Calculated properties

anatase TiO2 with 1 La for Ti and 1 P for Ti in 8 formula units (lowest arrangement found, stress-free, space group P1, the ideal anatase cell's axes a ≤ b, single domain at 0 K and fixed strain) was studied in r2SCAN+rVV10 with PBEsol's Born charges and ε∞ (remark: this method missed its lab check; the anatase cell is probably only metastable; the anatase cell is partly reconstructed), where its lowest principal value of the static dielectric constant κ equals 17.9, its middle eigenvalue of ε_static equals 27.7 and its max. principal static k-value equals 38.4.
Within CCSD(T)//ωB97X-D3(BJ), the gas-phase dissociation TiOI2 → TiI2 + O (remark: not checked against measurements; some of this molecule's thresholds have a large triples correction) is found to have a BDE at 0 K of 6.79 eV.
one Co atom on free-standing pristine monolayer 1H-WSe2, at 6% biaxial tension (at the transition state for passing through) was studied in r2SCAN+rVV10, where its distance from the sheet's mid-plane equals 1.87 angstrom, its net Bader charge of Co equals 0.29 e, its Hirshfeld-partitioned spin magnetization on Co equals 1.23 μ_B, its total spin magnetic moment equals 1 μ_B, its minimum Co–W separation equals 2.20 angstrom and its minimum Co–Se separation equals 2.22 angstrom.
Within HSE06, a near-interface dangling-bond defect on a Si atom bonded to two other Si atoms and one O, in La-doped HfO2/SiO2 on (001) silicon (interface 4 (lower Si(001) face in contact with SiO2), 0.4 Å into the Si) (remark: one site in one model; this method failed its lab check) is found to have an effective U for charge state 0 of 0.88 eV.
Within r2SCAN on HSE06 geometries, a vacancy of Hf next to a vacancy of O in HfO2 (Pca21) (charge -3, spin 1/2, on the O site with 3 Hf at a mean 2.10 Å, about C1 symmetry, nucleus: Hf with 7 O at 2.04 to 2.27 Å, 3.52 Å from the atom with the most spin) (remark: the electron may be partly the host's own) is found to have an atomic spin population (Voronoi partitioning) of 0.011 electrons.
interstitial H near the interface of Si3N4 on the polar faces of Al0.25Ga0.75N (1.4 Å into the amorphous Si3N4 from interface 1, the metal face, (0001), of Al0.25Ga0.75N against Si3N4, bonded to 1 N at charge +1, bonded to 1 Si at charge -1) was studied in r2SCAN (remark: one site in one model; shallow levels aren't counted; the defect moves or rebonds away from this site), where its energetically favoured charge state with E_F at the top of the Al0.25Ga0.75N valence band equals 1 e and its stable charge state for the Fermi level at the Al0.25Ga0.75N conduction band minimum equals -1 e.
Tricarbonyl(trimethylenemethane)ruthenium adsorbed on a-MoO3 with 4.1 OH/nm² (Mo native oxide model) (1.46 nm² supercell) was studied in transition-state theory on rev-vdW-DF2//r2SCAN+rVV10 (remark: not checked against measurements; one patch of a glass that a learned potential made), where its activation energy for molecular desorption from the Arrhenius equation at 250 °C equals 0.54 eV, its common logarithm of k_des in s⁻¹ for the molecularly adsorbed species leaving intact at 150 °C equals 10.8, its common logarithm of k_des in s⁻¹ for the molecularly adsorbed species leaving intact at 250 °C equals 12.0 and its common logarithm of k_des in s⁻¹ for the molecularly adsorbed species leaving intact at 350 °C equals 12.9.
Within PBEsol, ruthenium metal (#194) (under uniaxial tension along [2-1-10], all other stress components relaxed) is found to have a true stress σ at a tensile strain of 1% of 5.03 GPa, a true stress σ at a tensile strain of 2.5% of 11.8 GPa, a true stress σ at a tensile strain of 5% of 21.0 GPa, a true stress σ at a tensile strain of 7.5% of 27.4 GPa, a true stress σ at a tensile strain of 10% of 31.2 GPa and a true stress σ at a tensile strain of 12.5% of 32.1 GPa.
The initial uptake of (ethylcyclopentadienyl)(pyrrolyl)ruthenium with no inhibitor on bare W(110) vs. a-SiO2 (4.1 OH/nm²) (precursor partial pressure 10 Pa) was studied in transition-state theory on optB88-vdW//r2SCAN+rVV10 (no better than guessing on published processes) (remark: r2SCAN+rVV10 missed its lab check on sticking probabilities; first steps on ideal surfaces, not a film's selectivity; one patch of a glass that a learned potential made; the slab has a lower form; this approach missed its lab check on selectivity; uptake on SiO2 is rough; uptake on W(110) may be too high), where its log10(R_W(110)/R_SiO2) for uptake at 150 °C equals 0.0 and its log10(R_W(110)/R_SiO2) for uptake at 350 °C equals 2.1.
Within r2SCAN on r2SCAN+rVV10 geometries, a C atom (bonded to 2 C and F; one of 2 alike) of intact adsorbed hexafluorobutadiene on clean α-Al2O3(0001) surface (adsorbed at an areal density of 0.73/nm²) is found to have a Bader charge on C in the ground state of 0.32 e, a Bader atomic charge q(C) in the core-hole final state, hole charge counted of -0.55 e, a Bader electrons gained by the adsorbate upon core-hole creation (overestimates the charge transfer) of 0.24 and a spread of the C 1s initial-state shifts across like atoms (highest minus lowest) of 0.12 eV.
Within optB88-vdW//rev-vdW-DF2, the reaction cyclo[CH(SiCl2)CHCHCHCH]* → cyclo[CH(SiCl)CHCHCHCH]* + Cl* on Ni/Si-terminated NiSi(010) (axes b < a < c) (remark: not checked against measurements) is found to have a Δ_rE for separately adsorbed species of -0.18 eV.
One N2 molecule in glassy Si3N4 (most stable site in a single supercell, center 2.63 Å from the nearest unperturbed host atom, shortest guest–host distance d(N–N) = 2.55 Å, static) was studied in r2SCAN+rVV10 (remark: a learned potential made the glass; for the intact gas, which may also react with the glass), where its rigid-host harmonic ω_max of the guest equals 2470 cm^-1, its 2nd highest guest harmonic frequency in the frozen-host approximation equals 330 cm^-1, its harmonic vibrational frequency of the guest's 3rd highest mode with the glass atoms frozen equals 280 cm^-1, its 4th highest harmonic frequency of the guest (host atoms fixed) equals 250 cm^-1, its 5th highest harmonic frequency of the guest (host atoms fixed) equals 180 cm^-1 and its 6th highest harmonic frequency of the guest (host atoms fixed) equals 150 cm^-1.